r2SCAN run on Sr2PdCuP2 (space group P-6m2) finished: ε″ (interband, 0.5 eV) = 8.8, ε″ (interband, 0.75 eV) = 1.6, ε″ (interband, 1 eV) = 13, ε″ (interband, 1.25 eV) = 4.8, ε″ (interband, 1.5 eV) = 6.2, ε″ (interband, 2 eV) = 6.6
r2SCAN run on La2RhIrAs2O2 (space group P-4m2) (remark: metallic, and in good metals electrons carry most of the heat) finished: bulk/shear modulus ratio = 2.03, speed of longitudinal sound waves = 4.49 km s⁻¹, transverse wave speed c_T = 2.45 km s⁻¹, average sound speed v_avg = 2.73 km s⁻¹, Debye temperature θ_D = 309 K, minimum lattice contribution to the thermal conductivity = 0.76 W/(m K)
r2SCAN+rVV10 shifted to the HSE06 gap run on C16H40CuN14 (space group I4/m) finished: refractive index for 589 nm light polarised normal to the c axis = 1.80, real part of the refractive index for E ∥ c at 589 nm = 1.51
HSE06 run on CsTlCuF6 (cesium thallium copper fluoride) (space group Imma) finished: calculated E_g (direct) = 3.14 eV, bandgap calculated with spin–orbit coupling (SOC) = 3.14 eV
r2SCAN + spin-orbit coupling run on NaVF6 (sodium vanadium fluoride) (space group C2/m) finished: valence-band spin splitting = 0.00 meV, spin-splitting parameter α of the valence band = 0.00 eV Å, CB spin splitting = 0.00 meV, SOC-induced spin-splitting parameter α (conduction band) = 0.00 eV Å
r2SCAN+rVV10 run on Rb2PbZnCl6 (space group R-3) finished: calculated minimum vertical band gap in the presence of SOC = 3.61 eV
r2SCAN run on TlAg2PbF8 (thallium silver lead fluoride) (space group P2/m) finished: Ag spin moment magnitude (with SOC) = 0.31 μB, total spin magnetic moment with spin-orbit coupling = 0.97 μB per formula unit
r2SCAN+rVV10 run on CrTiV2O10 (chromium titanium vanadium oxide) (space group P-4m2) finished: electron effective mass m* = 2.00 m0
r2SCAN+rVV10 run on C8H20Cu3N2O14P4 (space group P-1) finished: bulk modulus K = 35 GPa
r2SCAN run on Mg3CuGa3 (space group C2/m) finished: ε″ (interband, 3 eV) = 17, ε″ (interband, 5 eV) = 3.4
r2SCAN run on AlPaGeO6 (space group P-31c) finished: principal EFG component V_zz at the Al site = 0.38 ×10²¹ V/m², asymmetry parameter of the electric field gradient at Al = 0.00, Al quadrupolar coupling constant C_Q (absolute value) = 1.35 MHz, highest Al NQR frequency = 0.406 MHz, principal EFG component V_zz at the Pa site = -36.7 ×10²¹ V/m², asymmetry parameter of the electric field gradient at Pa = 0.00
r2SCAN run on YMnFeGe2 (yttrium manganese iron germanide) (space group I-4m2) finished: bulk modulus K = 97 GPa
r2SCAN run on KZn(HPO4)(H2PO4)·H2O (space group P-1) finished: number of electrons in occupied 3p states per P atom = 1.1, occupied P 3p band centre relative to the VBM = -5.25 eV, number of electrons in occupied 2p states per O atom = 5.1, occupied O 2p band centre relative to the VBM = -3.06 eV
HSE06 run on MnFe3Sb2(PO4)6 (space group P1) finished: calculated band-gap energy = 3.42 eV
r2SCAN run on MgAg6Al (space group P-6m2) finished: ε″ (interband, 0.5 eV) = 91, ε″ (interband, 0.75 eV) = 39, ε″ (interband, 1 eV) = 42, ε″ (interband, 1.25 eV) = 26, ε″ (interband, 1.5 eV) = 13, ε″ (interband, 2 eV) = 6.1
r2SCAN run on GdFe2Si2 (gadolinium iron silicide) (space group I4/mmm) finished: number of electrons in occupied 3p states per Si atom = 3.1, mean energy of the filled silicon 3p states measured from the Fermi level = -3.34 eV
r2SCAN run on ZrTiSe3 (zirconium titanium selenide) (space group C2/m) finished: worst-axis ρ_0λ = 64.1 ×10⁻¹⁶ Ω m²
r2SCAN+rVV10 run on C3H5Cl3MnN2 (space group C2/c) finished: site-averaged Mn spin moment (incl. induced contributions) = 5 μB
r2SCAN run on ThNb3O9 (space group P21/m) finished: total DOS at the Fermi energy calculated with SOC = 0.11 per eV per atom
r2SCAN+U+rVV10 run on KCu2TiCl8 (potassium copper titanium chloride) (space group P-1) finished: distance between the nearest copper and chlorine atoms = 2.23 Å, distance between the nearest titanium and chlorine atoms = 2.29 Å, distance between the nearest potassium and chlorine atoms = 3.09 Å
r2SCAN+rVV10 run on AuSb2H4F16 (space group P-1) finished: magnetic polarization J = 0.042 T
HSE06 run on Li4CrSbPo2O12 (space group P1) finished: bandgap calculated with spin–orbit coupling (SOC) = 0.99 eV
r2SCAN run on Cu2ZnSnSe2S2 (space group Fmm2) finished: stiffness coefficient c11 = 113 GPa, stiffness coefficient c12 = 33.8 GPa, stiffness coefficient c13 = 57.9 GPa, stiffness coefficient c22 = 126 GPa, stiffness coefficient c23 = 57.4 GPa, stiffness coefficient c33 = 95.2 GPa
r2SCAN run on CsRbTcO4 (space group P21/m) finished: average volume per atom = 21.2 A^3/atom